First-principles data

[r²SCAN+rVV10//rev-vdW-DF2] surface reaction BH3_ads → BH2_ads + H_ads on Mo(110) with 1.7 × 10¹⁴ cm⁻² of preadsorbed (CH3)3CN, simulation cell of 1.75 nm² in the surface plane (remark: the same calculation in rev-vdW-DF2 missed its lab check on clean surfaces' barriers; any barrier to entering the layer is left out): energy of the activated complex relative to the reactant in the gas phase = -2.94 eV
[RPBE//rev-vdW-DF2] *CH3CH2CH2CH3 → *CH3CH2CH2CH2 + *H over Ir(111): energy of the activated complex relative to the reactant in the gas phase = 1.21 eV
[RPBE//rev-vdW-DF2] surface reaction HCOOH_ads → COOH_ads + H_ads on Rh(111) with 3.0 × 10¹⁴ cm⁻² of preadsorbed CH2CHCH2, simulation cell of 1.01 nm² in the surface plane (remark: any barrier to entering the layer is left out): energy of the activated complex relative to the reactant in the gas phase = 0.92 eV
[rev-vdW-DF2] the reaction BH3* → BH2* + H* on Ru(0001) precovered with 11.8 F per nm², 1.02 nm² cell (remark: this method missed its lab check on clean surfaces' barriers; the barrier may be too high, as the path starts above the reactants' lowest state; any barrier to entering the layer is left out): energy of the activated complex relative to the reactant in the gas phase = -0.26 eV
[RPBE//rev-vdW-DF2] AlHI2* dissociation to AlI2* + H* on the CoAl(110) surface exposing both Al and Co (remark: only an estimate, as no saddle converged): energy of the activated complex relative to the reactant in the gas phase = -2.14 eV
[RPBE//rev-vdW-DF2] elementary step SiCl3N(CH3)2* → SiCl2N(CH3)2* + Cl* over the silicon-terminated (021) facet of C49-phase TiSi2 (axis convention a < c < b): energy of the activated complex relative to the reactant in the gas phase = 1.42 eV
[RPBE//rev-vdW-DF2] surface decomposition of SiBr3I* to SiBr3* + I* on the Si termination of tetragonal-phase MoSi2(112): energy of the activated complex relative to the reactant in the gas phase = 0.72 eV
[RPBE//rev-vdW-DF2] elementary step N2_ads → 2 N_ads at the Al-terminated RuAl(100) surface: energy of the activated complex relative to the reactant in the gas phase = 1.20 eV
[RPBE//rev-vdW-DF2] CH3CH2CH3* → CH3CH2CH2* + H* on the Si-terminated NiSi2(111) surface: energy of the activated complex relative to the reactant in the gas phase = 1.90 eV